Q: What does HSE06@PBE give for a sheet of AuAlSe2 [Pmn21] (2 layers)?
A: The theoretical E_g is 1.21 eV.